vdW-DF-cx run on CaAg2La in Fm-3m, #225, cell parameters taken from CaMg2La finished: N(E) within ~0.2 eV of E_F = 0.877 states/eV per atom, Fermi-surface average of v_F = 3.984 10⁵ m/s